Simulation summary

| Crystal | Space group | Functional | Result |
|---|---|---|---|
| monoclinic K2Cu2USe4 | C2/m, monoclinic | r2SCAN+rVV10 | electron occupation of the 3p subshell per potassium atom 6.0; centre of gravity of the occupied K 3p states with respect to the top of the valence band -14.68 eV; electron occupation of the 3d subshell per copper atom 9.8; centre of gravity of the occupied Cu 3d states with respect to the top of the valence band -2.38 eV; electron occupation of the 6d subshell per uranium atom 2.5; electron occupation of the 5f subshell per uranium atom 2.9 |
| rhombohedral EuCo2(AsO4)2 | R-3, rhombohedral | r2SCAN+U | electron occupation of the 5d subshell per europium atom 0.6; normalized first moment of the occupied Eu 5d projected density of states about EF -6.15 eV; electron occupation of the 4f subshell per europium atom 6.9; normalized first moment of the occupied Eu 4f projected density of states about EF -0.10 eV; electron occupation of the 3d subshell per cobalt atom 7.1; normalized first moment of the occupied Co 3d projected density of states about EF -5.52 eV |
| monoclinic RbCr2HfO8 | C2/m, monoclinic | r2SCAN+U | electron occupation of the 2p subshell per oxygen atom 4.7; normalized first moment of the occupied O 2p projected density of states about EF -4.51 eV |
| NaYZnCl6 | P-31c | r2SCAN+rVV10 | electron occupation of the 4d subshell per yttrium atom 1.6; electron occupation of the 3d subshell per zinc atom 10; centre of gravity of the occupied Zn 3d states with respect to the top of the valence band -4.66 eV; electron occupation of the 3p subshell per chlorine atom 5.6; centre of gravity of the occupied Cl 3p states with respect to the top of the valence band -1.22 eV |
| SrAu2Sn2 | I4/mmm | r²SCAN | electron occupation of the 5d subshell per gold atom 9.7; normalized first moment of the occupied Au 5d projected density of states about EF -4.84 eV; electron occupation of the 5s subshell per tin atom 1.6; normalized first moment of the occupied Sn 5s projected density of states about EF -7.21 eV; electron occupation of the 5p subshell per tin atom 2.9; normalized first moment of the occupied Sn 5p projected density of states about EF -3.26 eV |
| rhombohedral K2TlSbCl6 | R3, rhombohedral | r2SCAN+rVV10 | electron occupation of the 3p subshell per potassium atom 6.0; centre of gravity of the occupied K 3p states with respect to the top of the valence band -12.78 eV; electron occupation of the 6s subshell per thallium atom 1.9; centre of gravity of the occupied Tl 6s states with respect to the top of the valence band -3.74 eV; electron occupation of the 6p subshell per thallium atom 0.8; electron occupation of the 5s subshell per antimony atom 1.9 |
| hexagonal Ti6ZnSb | P-6m2, hexagonal | r²SCAN | electron occupation of the 3d subshell per titanium atom 3.1; normalized first moment of the occupied Ti 3d projected density of states about EF -1.34 eV; electron occupation of the 3d subshell per zinc atom 9.9; normalized first moment of the occupied Zn 3d projected density of states about EF -7.06 eV; electron occupation of the 5s subshell per antimony atom 1.5; normalized first moment of the occupied Sb 5s projected density of states about EF -10.96 eV |
| Rb3K2BaBr6 | C2/m | r2SCAN+rVV10 | electron occupation of the 4p subshell per bromine atom 5.8; normalized first moment of the occupied Br 4p projected density of states about EF -6.03 eV |
| Pd2Bi3 | R-3c | r2SCAN+rVV10 | electron occupation of the 4d subshell per palladium atom 9.3; normalized first moment of the occupied Pd 4d projected density of states about EF -3.40 eV; electron occupation of the 6s subshell per bismuth atom 1.8; normalized first moment of the occupied Bi 6s projected density of states about EF -11.01 eV; electron occupation of the 6p subshell per bismuth atom 3.1; normalized first moment of the occupied Bi 6p projected density of states about EF -2.94 eV |
| Cr4Fe | C2/m | r²SCAN | electron occupation of the 3d subshell per chromium atom 5.1; normalized first moment of the occupied Cr 3d projected density of states about EF -2.83 eV; electron occupation of the 3d subshell per iron atom 6.8; normalized first moment of the occupied Fe 3d projected density of states about EF -2.74 eV |
| Cr5Os | P4/mmm | r²SCAN | electron occupation of the 3d subshell per chromium atom 5.0; normalized first moment of the occupied Cr 3d projected density of states about EF -2.86 eV; electron occupation of the 5d subshell per osmium atom 6.9; normalized first moment of the occupied Os 5d projected density of states about EF -3.62 eV |
| tetragonal Y4RuIn3 | P4/mmm, tetragonal | r²SCAN | electron occupation of the 5p subshell per indium atom 2.2; normalized first moment of the occupied In 5p projected density of states about EF -2.14 eV |